Simulation summary

Within GGA-PBEsol, the (11-20) CSi3 surface (#156) (slab thickness = 8.4 Å) is found to have an ionization potential of 4.65 eV.

Within r²SCAN, Sn6CuAg5 (#148) is found to have a D_calc of 8.108 g/cm^3, a nearest-neighbor distance averaged over all atoms of 2.737 Å, a unit-cell parameter a of 7.500 Å, a unit cell dimension c of 16.59 Å and an average distance from Ag to its 8 nearest neighbors of 2.857 Å.

Within optB86b-vdW, a Bi substitutional on Ti (BiTi) in a sheet of MoTiTe4 (16.7% Bi doping) is found to have a vacuum work function of 5.02 eV.

A (100) film of zirconia (approx. thickness 9 Å, Hf instead of the outermost Zr) was studied in HSE, where its electron affinity χ equals 1.64 eV.

Within GGA-PBEsol, the (0001) hexagonal sodium bismuthide surface (#194) (slab thickness = 8.4 Å) is found to have a vacuum work function of 3.82 eV.

In the lab, BaBiO3 (C2/m) shows a = 4.354 Å (perovskite, pseudo-cubic cell parameter of monoclinic crystal, powder x-ray diffraction, on the paper's own axes). In the lab, BaBiO3 (orthorhombic) shows a density of 7.88 g/cm³. monoclinic barium bismuthate (#12) was studied in r²SCAN, where its unit-cell parameter a equals 10.64 Å, its b-axis length equals 6.151 Å, its unit cell dimension c equals 6.207 Å, its D_calc equals 7.903 g/cm^3, its nearest-neighbor distance averaged over all atoms equals 2.259 Å and its conventional unit-cell parameter β equals 125.3 deg.

Within revPBE+D3(BJ), HgZn2K3Sb3 (#155) is found to have a KHgSb–KZnSb mixing energy (P-6m2 endmembers as reference) of 3.375 meV per atom.

Al2AsSb (R3m) was studied in PET-OMat-S (machine-learned potential), where its lowest optical-branch frequency at the BZ center (negative for an imaginary mode) equals 58.85 cm-1.